Calculated properties

crystal; space group; system; method; remark; result
fluorinated rutile SnO2(110), with 9.3 F per nm²; -; top Sn atom (originally bonded to 5 O and 1 F) carrying 1 I (the surface has 1 F fewer), 1.29 nm² cell; r²SCAN+rVV10; sensitive to the slab's thickness; "atomic charge of Sn from Bader analysis 2.31 e; outward shift of the Sn atom 0.09 Å; bond length from the Sn atom to its nearest bonded surface atom 2.11 Å; number of remaining Sn–surface bonds 5"
Al4Sb3As; P-43m; Sn on Al's site, an ordered alloy; r²SCAN+rVV10; -; tin Bader net charge at a total defect charge of +1 0.51 e
SnF4(001); -; top Sn atom (originally bonded to 6 F) carrying 2 Br (the surface has 2 F fewer), 1.65 nm² cell; r²SCAN+rVV10; a state may be metastable; "atomic charge of Sn from Bader analysis 2.46 e; overall QTAIM (Bader) charge of the ligands -0.76 e; outward shift of the Sn atom 0.40 Å; bond length from the Sn atom to its nearest bonded surface atom 2.03 Å; number of remaining Sn–surface bonds 3"